Computed values

PET-OMAD-S (machine-learned potential) run on Hf₅Zr₃C₂N₆ [Pm] finished: transverse speed of sound in a polycrystal = 3.672 km/s, elastic Debye temperature = 533.5 K
revPBE run on Si₅Ge₃ [P4̄3m] finished: transverse speed of sound in a polycrystal = 4.089 km/s, elastic Debye temperature = 479.6 K
MACE-MPA-0 (machine-learned potential) run on In₂Al₃As₅ [Imm2] finished: transverse speed of sound in a polycrystal = 2.490 km/s, elastic Debye temperature = 281.6 K
PBEsol run on Cd₂SiGeAs₄ [I4̄] finished: transverse speed of sound in a polycrystal = 2.392 km/s, elastic Debye temperature = 274.4 K
PET-OMat-S (machine-learned potential) run on Th3Co3Sn2Pb [Amm2] finished: transverse speed of sound in a polycrystal = 2.009 km/s, elastic Debye temperature = 240.1 K
PET-OMat-S (machine-learned potential) run on W₂TaMo [Ama2] finished: transverse speed of sound in a polycrystal = 2.549 km/s, elastic Debye temperature = 331.3 K
PET-OMat-S+D3(BJ) (machine-learned potential) run on InScGa₂Al₂N₆ [Cm] finished: transverse speed of sound in a polycrystal = 4.027 km/s, elastic Debye temperature = 581.3 K
PET-OMat-S (machine-learned potential) run on Ga2Al2AsP3 [Fmm2] finished: transverse speed of sound in a polycrystal = 3.627 km/s, elastic Debye temperature = 430.8 K